Calculated properties

bare (0001) face of ruthenium, reaction Ru(EtCp)(NC4H4) → Ru(EtCp)* + NC4H4* (Ru(EtCp)(NC4H4) = (ethylcyclopentadienyl)(pyrrolyl)ruthenium) at a full inhibitor layer of acetylacetone (enol) (bound by Hacac → C5H7O2* + ½ H2; 2.5 per nm²), 1.57 nm² cell
functional: r2SCAN+rVV10
remark: an unconfirmed saddle; the inhibitors move aside, over an unknown barrier
shorter reacting Ru-N distance at the transition state: 2.11 Å
transition-state Ru-N distance of the reacting pairs, longer of the two: 3.30 Å
shortest reacting Ru–C distance at the TS (of 4): 3.29 Å
rTS(Ru–C), longest of 4 reacting contacts: 4.34 Å
reacting Ru-Ru distance at the TS: 2.75 Å